Simulation summary

LiInS2 (space group Pna21) / an optimally tuned hybrid with spin-orbit coupling / calculated band gap: 4.0 eV; vs lab value: band gap 3.57 eV (orthorhombic)
CdZn2Se3 (space group Imm2, No. 44) / DFT-HSE06 / calculated band gap: 2.0 eV
Pd5S8 (space group F-43m) / DFT-r2SCAN / calculated band gap: 0.0 eV
Sc11Ga20WO48 (space group F222) / DFT-HSE06 / calculated band gap: 1.2 eV
Sb8Te3 (space group R-3m, No. 166) / DFT-HSE06 / calculated band gap: 0.0 eV
Mg8Zn8Si16BiAs31 (space group P1, No. 1) / HSEsol / calculated band gap: 1.6 eV
Zn2SeS (space group P-4m2, No. 115), start: r²SCAN / GW (G0W0 from r2SCAN) / calculated band gap: 3.1 eV
AgGaTeSe (space group I212121, No. 24) / DFT-HSE06 / calculated band gap: 1.3 eV